Simulation summary

With DFT (r2SCAN), we obtain for Ho<sub>2</sub>RhSi<sub>3</sub> in P6<sub>3</sub>/mmc an absorption of a small sphere in water (400 to 700 nm) of 14 μm²/μm³ and an absorption of a small sphere in water (700 to 1350 nm) of 5.4 μm²/μm³.
With DFT (r2SCAN), we obtain for Co2VSi in P4/mmm an absorption of a small sphere in water (400 to 700 nm) of 9.7 μm²/μm³ and an absorption of a small sphere in water (700 to 1350 nm) of 4.3 μm²/μm³.
With DFT (r2SCAN), we obtain for Mo<sub>2</sub>Fe in I4/mcm an absorption of a small sphere in water (400 to 700 nm) of 7.8 μm²/μm³ and an absorption of a small sphere in water (700 to 1350 nm) of 3.1 μm²/μm³.
With DFT (r2SCAN), we obtain for Y<sub>2</sub>Au<sub>4</sub>ZnAl<sub>3</sub> in P-4m2 an absorption of a small sphere in water (400 to 700 nm) of 25 μm²/μm³ and an absorption of a small sphere in water (700 to 1350 nm) of 4.8 μm²/μm³.